| Compound | Symmetry | Theory | Remark | Result |
|---|---|---|---|---|
| AlB2-type ZrB2 | - | r²SCAN+rVV10 | - | net spin moment 0.00 μB/atom |
| HfN gate on 2.2 nm HfO2 with a 0.7 nm SiO2 interfacial layer and an oxygen plane incorporating 1 C and 2 N | - | PBEsol rigid separation | - | W_sep 8.38 J/m2 |
| boron in the (001) face of silicon at +1 percent strain with the phosphorus chemical potential set to Δμ = −0.08 eV | - | Our DFT code (LDA) | - | E_surf 0.836 J/m2; clearing threshold in Δμ -0.725 eV; mean surface stress ⟨f⟩ 2.87 N/m; absolute chemical potential offset from the nearest phase boundary 0.43 eV; segregation energy (E_segr) -0.0474 eV |
| YOBr | P4/nmm | HSE06 hybrid DFT | - | computed minimum direct band gap 5.64 eV |
| charge-neutral OV defect with three germanium atoms in side positions in 3C-SiC strained by (−2, −2, 0)% | - | ΔSCF r²SCAN with Berry-phase dipoles | - | Stark-effect dipole Δp_z -0.462 D |
| intermetallic PtPb (21-30) surface | P63/mmc, hexagonal | r2SCAN meta-GGA | - | E_surf 0.77 J/m2 |
| intermetallic VRh | P4/mmm, tetragonal | r2SCAN meta-GGA | - | net spin moment 0.00 μB/atom |
| SnGeS2 | Cmc21 | rev-vdW-DF2 | - | theoretical density 4.52 g/cm^3; signed distance to the hull of all other phases (positive above) 36 meV/atom |
| diamond (C), doped with 10^18.65 cm⁻³ B, grown at 1700 °C | - | VASP (PBEsol with hybrid band edges) | an upper limit | log₁₀(compensating charge density/cm⁻³) 12 |
| Zn ZIF with H at position 2 and Cl at 4 and 5 | - | PBE perturbation theory with r²SCAN-D4 force constants | - | ε(0) 2.35 |
| rhombohedral perovskite HgTiO3 | R-3c, rhombohedral | r2SCAN meta-GGA | - | theoretical density 8.62 g/cm^3; signed distance to the hull of all other phases (positive above) 73 meV/atom; cohesive energy of the solid 4.82 eV per atom |
| Mg2CuAs2 (magnesium copper arsenide) | P3m1, trigonal | r2SCAN meta-GGA | - | theoretical density 4.57 g/cm^3; signed distance to the hull of all other phases (positive above) 99 meV/atom; cohesive energy of the solid 3.05 eV per atom; DOS at E_F 0.35 per eV per atom |